| crystal | symmetry | case | theory | min. optical phonon freq. at Γ (imag. as negative) [cm⁻¹] |
|---|---|---|---|---|
| TaAs | I41md, no. 109 | - | PET-OMat-S (machine-learned potential) | 122.1 |
| ZrMoN2 | P-6m2, no. 187 | - | PET-MAD-S 1.6 (machine-learned potential) | -146.5 |
| NaAgCl2 | P4/mmm, no. 123 | - | MACE-MPA-0+D3(BJ) (machine-learned potential) | 50.60 |
| R8 Ge | - | - | PET-MAD-S 1.6 (machine-learned potential) | 68.80 |
| YSc2N3 | P-3m1, no. 164 | +1.6% uniaxial strain along [1-100], other dimensions held | PET-OMAD-S+D3(BJ) (machine-learned potential) | 153.2 |
| Ti3B2Si | P63/mmc, no. 194 | - | PET-OMAD-S (machine-learned potential) | 91.42 |
| TlInI2 | P4/mmm | - | RPBE | -33.88 |
| FeCr3S8 | R-3, no. 148 | - | MACE-MPA-0 (machine-learned potential) | 156.0 |
| In2SbBi | P4mm, no. 99 | - | DFT-LDA | 43.64 |
| Ga3Zn | Pm-3m, no. 221 | on the lattice of Au3Zn | GGA-PBEsol | 82.35 |
| WNbMo2 | Fm-3m, no. 225 | - | r2SCAN meta-GGA | 186.4 |
| K2NaNb3Se9 | P3m1, no. 156 | - | MACE-MPA-0+D3(BJ) (machine-learned potential) | -58.38 |
| 1T-HfS2 | P-3m1, no. 164 | +3% biaxial strain in the (0001) plane, other dimensions held | MACE-MPA-0+D3(BJ) (machine-learned potential) | 152.7 |
| LiBiTe2 | R-3m | - | SevenNet-0 (machine-learned potential) | 54.25 |
| SbBN2 | R3m | - | MACE-MPA-0 (machine-learned potential) | 159.6 |
| CeOSe | F-43m, no. 216 | - | r²SCAN+D3(BJ) | 77.26 |